Calculated properties

orthorhombic CaCl2 in Pnnm, (010) surface, 9.7 Å film by r2SCAN+D3(BJ) (remark: doubtful: it includes the strain energy of another functional's geometry) -> specific surface energy 0.41 J m⁻²
cubic elemental iron (Fe) in Fm3̄m, (111) face, 15.7 Å thick by PBEsol (remark: doubtful) -> specific surface energy 3.18 J m⁻² [experiment: Fe (δ, Im-3m): mean surface energy 2.08 J/m² (polycrystal)]
orthorhombic TiZr in Pmmn, (100) face, 10.7 Å thick by PBE (remark: doubtful: it includes the strain energy of another functional's geometry) -> specific surface energy 1.73 J m⁻²
α′-Ag₃In, (111) face, 9.8 Å thick by r2SCAN+D4 (remark: doubtful: it includes the strain energy of another functional's geometry) -> specific surface energy 0.95 J m⁻²
orthorhombic Hf₂CN in Pmmn, (010) face, 6.9 Å thick by PBE -> specific surface energy 1.62 J m⁻²
orthorhombic titanium monosilicide (TiSi) in Cmmm, (010) face, 8.3 Å thick by MACE-MPA-0 (machine-learned potential) -> specific surface energy 1.23 J m⁻²
tetragonal PtCuAl₄ in P4/mmm, (101) face, 6.7 Å thick by PBEsol -> specific surface energy 1.30 J m⁻²
hexagonal copper(II) sulphide, (0001) face, 5.4 Å thick by PBEsol -> specific surface energy 0.77 J m⁻²